Calculated properties

We ran RPBE ΔSCF on r2SCAN+rVV10 geometries on a surface Ru atom (bonded to H and 9 Ru; level with the adsorbate-free surface's top heavy atom) beside intact adsorbed AlEt3 on adsorbate-free Ru(0001) (surface coverage 0.99 nm⁻²) (remark: its lab check passed, but had no case like this; partly dissociated, with a bond stretched by over 18%) and found that its Ru 3d5/2 core-electron binding energy (CEBE) from E_F on a scale anchored to one measured line is 279.69 eV and its XPS chemical shift of Ru 3d5/2 from the substrate component is -0.31 eV.